P-3m1 Mg3Sb2(0001) on Pa-3 RuS2(100)
functional: r²SCAN+rVV10
W$_{sep}$: 1.01 J/m2
shortest distance across the interface: 2.37 Å
dipole potential step across the interface: -0.605 eV